formula; symmetry; system; method; remark; result
IrSiP; Pmn2₁, orthorhombic; (010) plane strained biaxially by -0.75%; PET-OMat-S (machine-learned potential); -; "total energy per atom referenced to zero strain 1.373 meV atom⁻¹; average in-plane normal stress (+ tensile, − compressive) -1.970 GPa"
carbon disulphide (CS₂); P4₂/mnm, tetragonal; (001) plane strained biaxially by +2.25%; PET-OMAD-S+D3(BJ) (machine-learned potential); doubtful: it relaxed to a cell whose proportions differ from the given one's by over 8%; "total energy per atom referenced to zero strain 1.033 meV atom⁻¹; average in-plane normal stress (+ tensile, − compressive) 0.164 GPa"
Ti₃Te₄; R-3, rhombohedral; (0001) plane strained biaxially by -2%; DFT-r2SCAN; -; "total energy per atom referenced to zero strain 2.828 meV atom⁻¹; average in-plane normal stress (+ tensile, − compressive) -0.795 GPa"
AgCu₂Al; Pm, monoclinic; +2.4% axial strain along [010] at fixed cross-section; EAM (force field); -; "total energy per atom referenced to zero strain 4.448 meV atom⁻¹; σ_uniaxial (tensile > 0) 3.946 GPa"
Ag₃AlGa₂S₆; P31c, trigonal; uniaxially strained by +2.4% along [11-20]; DFT-PBEsol; -; "total energy per atom referenced to zero strain 2.253 meV atom⁻¹; σ_uniaxial (tensile > 0) 1.519 GPa"
NbSe₂Cl₂; -; freestanding sheet, +1% in-plane uniaxial strain perpendicular to the shortest lattice vector; PET-MAD-S 1.6 (machine-learned potential); -; "total energy per atom referenced to zero strain 0.630 meV atom⁻¹; in-plane uniaxial stress (+ tensile, − compressive) 0.539 N/m"
MgZnSSe; Pm; +1.6% biaxial strain in the (001) plane, other dimensions held; DFT (LDA); -; "total energy per atom referenced to zero strain 4.995 meV atom⁻¹; average in-plane normal stress (+ tensile, − compressive) 2.315 GPa"
yttrium heptatantalate (YTa₇O₁₉); P-6c2, hexagonal; (0001) plane strained biaxially by +1.5%; DFT-PBEsol; -; "total energy per atom referenced to zero strain 7.310 meV atom⁻¹; average in-plane normal stress (+ tensile, − compressive) 6.109 GPa"
LaPtIn₄Ga₂; P4/mmm, tetragonal; (001) plane strained biaxially by -3%; PET-OMat-S (machine-learned potential); -; "total energy per atom referenced to zero strain 7.550 meV atom⁻¹; average in-plane normal stress (+ tensile, − compressive) -1.655 GPa"
ζ′-Au₅Sn; -; (11-20) plane strained biaxially by -3%; DFT-r2SCAN; doubtful; total energy per atom referenced to zero strain 11.86 meV atom⁻¹
ZrPt₇; Fm-3m, cubic; +3% axial strain along [111] at fixed cross-section; GFN1-xTB (tight binding); -; "total energy per atom referenced to zero strain 8.586 meV atom⁻¹; σ_uniaxial (tensile > 0) 4.559 GPa"
BaAg₂GeSSe₃; Cm, monoclinic; uniaxially strained by -1.5% along [100]; SevenNet-0 (machine-learned potential); -; "total energy per atom referenced to zero strain 0.306 meV atom⁻¹; σ_uniaxial (tensile > 0) -0.247 GPa"